{"formula": "Rb3K4AgCl8", "sg": "C2/m", "xc": "r²SCAN+rVV10 shifted to the HSE06 gap", "long-wavelength refractive index": 1.59, "clamped-ion dielectric permittivity ε(∞)": 2.52, "real refractive index (589 nm)": 1.60, "Δn (long-wavelength limit)": 0.009, "birefringence value (Δn) at λ = 589 nm": 0.010, "V-number": 47}
{"formula": "Tl3InF6", "sg": "Fm-3m", "xc": "r²SCAN", "electron effective mass m_n* (density of states) [m_e]": 2.3, "CB effective density of states at room temperature [cm^-3]": 8.7e+19, "energy separation between the two lowest conduction bands [eV]": 0.82, "hole eff. mass [m_e]": 1.8, "m_dh* [m_e]": 6.4, "300 K effective density of valence-band states N_V [cm^-3]": 4e+20}
{"formula": "Ba2In2As2P", "sg": "C2/m", "xc": "r²SCAN+rVV10", "imaginary dielectric function ε_2 (interband only) at 0.5 eV": 5.1, "imaginary dielectric function ε_2 (interband only) at 0.75 eV": 5.4, "imaginary dielectric function ε_2 (interband only) at 1 eV": 7.0, "imaginary dielectric function ε_2 (interband only) at 1.25 eV": 5.3, "imaginary dielectric function ε_2 (interband only) at 1.5 eV": 3.9, "imaginary dielectric function ε_2 (interband only) at 2 eV": 5.5}
{"formula": "FeAl2", "sg": "Pnma", "xc": "r²SCAN", "plasma frequency [eV]": 1.83, "root-mean-square Fermi velocity [×10⁵ m/s]": 2.02, "ρ_0 × λ [×10⁻¹⁶ Ω m²]": 33.0, "lowest plasma frequency ω_p [eV]": 1.79, "ħω_p (max) [eV]": 1.86, "resistivity–mean free path product along the best axis [×10⁻¹⁶ Ω m²]": 32.3}
{"formula": "Au3SnBi", "sg": "P2_1/c", "xc": "r²SCAN", "cell volume per atom [Å3/atom]": 23.0}
{"formula": "RbRhUS3", "sg": "Cmcm", "xc": "r²SCAN", "largest local spin moment inside an integration sphere [Bohr magnetons]": 1.44, "average spin splitting within 1 eV below the valence band maximum [eV]": 0.010, "average spin splitting in the lowest 1 eV of unoccupied states [eV]": 0.006, "stabilization energy of the best altermagnetic state over the best competing magnetic state [meV per magnetic atom]": -0.2}
{"formula": "K3BiSe3", "sg": "P2_13", "xc": "r²SCAN+rVV10", "selenium 4p band centre (filled states only, valence band top at zero) [eV]": -0.89}
{"formula": "TlAuI6", "sg": "P-1", "xc": "r²SCAN+rVV10 shifted to the HSE06 gap", "principal refractive index at 589 nm (axis inclined 19° to c)": 2.86, "principal refractive index at 589 nm (46° from a)": 3.45, "refractive index n at 37° from [010] (λ = 589 nm)": 4.44}
{"formula": "La3(SeO3)4F", "sg": "P6_3mc", "xc": "r²SCAN", "effective mass of holes in the a–b plane [m_e]": 26, "hole effective mass along [001] [m_e]": 4.5}
{"formula": "Ca3MnO4", "sg": "Pmmm", "xc": "r²SCAN+U", "hole effective mass along [100] [m_e]": 1.7, "hole effective mass along [001] [m_e]": 4.1}
{"formula": "sodium ferrate(IV)", "sg": "P-1", "xc": "HSE06", "computed band gap [eV]": 2.46}
{"formula": "TaGe", "sg": "P2_13", "xc": "r²SCAN", "cell volume per atom [Å3/atom]": 16.7}
{"formula": "AgInTeS4", "sg": "Imma", "xc": "r²SCAN", "cell volume per atom [Å3/atom]": 23.7}
{"formula": "Ta4Nb3V", "sg": "P4/mmm", "xc": "r²SCAN", "compression modulus [GPa]": 180}
{"formula": "KBa2PaO5", "sg": "Immm", "xc": "r²SCAN", "modulus of the barium nuclear quadrupole coupling e²Qq/h [MHz]": 63.0, "Ba NQR frequency ν_NQR (highest line) [MHz]": 33.8, "principal component of the electric field gradient at the protactinium site [×10²¹ V/m²]": -25.6, "η of the EFG at Pa": 0.88}
{"formula": "SrRhCuSb2", "sg": "P4/nmm", "xc": "r²SCAN", "imaginary dielectric function ε_2 (interband only) at 0.5 eV": 83, "imaginary dielectric function ε_2 (interband only) at 0.75 eV": 38, "imaginary dielectric function ε_2 (interband only) at 1 eV": 25, "imaginary dielectric function ε_2 (interband only) at 1.25 eV": 21, "imaginary dielectric function ε_2 (interband only) at 1.5 eV": 14, "imaginary dielectric function ε_2 (interband only) at 2 eV": 9.8}
{"formula": "Sc5Ru4Al", "sg": "P4/mmm", "xc": "r²SCAN", "imaginary dielectric function ε_2 (interband only) at 3 eV": 15, "imaginary dielectric function ε_2 (interband only) at 5 eV": 11}
{"formula": "BePH3", "sg": "C2", "xc": "r²SCAN+rVV10", "electron effective mass m* [m_e]": 0.73}
{"formula": "Mg5TiAu6", "sg": "Immm", "xc": "r²SCAN", "cell volume per atom [Å3/atom]": 17.5}
{"formula": "Mn2Rh4GaAl", "sg": "P4/mmm", "xc": "r²SCAN", "magnetization M [μB per atom]": 0.00}
{"formula": "Tl2RuBr2F4", "sg": "P-1", "xc": "r²SCAN", "nearest-neighbour Ru–F distance [Å]": 1.89, "nearest-neighbour Ru–Br distance [Å]": 2.50, "nearest-neighbour Tl–F distance [Å]": 2.66}
{"formula": "LaMg4Ir2", "sg": "P4_2/mnm", "xc": "r²SCAN", "worst-axis resistivity scaling figure of merit ρ_0 × λ [×10⁻¹⁶ Ω m²]": 26.4}
{"formula": "C9H16O", "sg": "P3_1", "xc": "r²SCAN+rVV10", "E_form [eV per atom]": -0.18}
{"formula": "Ag2BAsS4", "sg": "Pmn2_1", "xc": "r²SCAN", "average Bader charge of Ag [e]": 0.45, "average Bader charge of B [e]": 1.60, "average Bader charge of As [e]": 0.86, "average Bader charge of S [e]": -0.84}